First-principles data

According to r2SCAN+rVV10, a single V atom adsorbed on Au(111) (remark: this method missed its lab check on barriers) has a surface migration energy by the hopping mechanism, easiest direction of 0.031 eV and an activation barrier for atomic exchange between the adatom and the surface layer of 0.519 eV. According to r2SCAN ΔSCF on r2SCAN+rVV10 geometries, a surface Ga atom (bonded to 3 As, and to As of the adsorbate; 0.5 Å below the adsorbate-free surface's top heavy atom) beside intact adsorbed AsH3 on bare GaAs (110) substrate (coverage 0.74 per nm²) (remark: its lab check passed, but had no case like this) has a ΔEB(Ga 2p3/2) relative to the substrate line of 0.17 eV, a Ga 2p3/2 CLS in the initial-state approximation, relative to the substrate peak of -0.04 eV and a final-state contribution to the Ga 2p3/2 core-level shift relative to the substrate peak of 0.21 eV. At the r2SCAN ΔSCF on HSE06 geometries level, a Hf atom (bonded to 6 O at 1.93 to 2.24 Å; 1.3 Å into the amorphous HfO2 from the SiO2/HfO2 interface nearest the channel's lower face) in a stack of HfO2/nitrided SiO2 on Si(001) (remark: atoms' shifts narrowly missed their lab check; one small model of the interface; a final state kept from drawing electrons into an empty level; the frozen core made Hf's shifts 21% too large in test molecules) shows a core-level shift (CLS) of Hf 4f from its mean binding energy at interior sites of the amorphous HfO₂ of 0.04 eV. According to r²SCAN, C-site N near the boundary between SiO₂ and polar-face 4H-SiC (3.9 Å into the 4H-SiC from interface 1, the Si face, (0001), of 4H-SiC against SiO2, at a site bonded to 4 Si) (remark: one site in one model; shallow levels aren't counted) has an equilibrium defect charge for any Fermi-level position in the band gap of 4H-SiC of 1 e.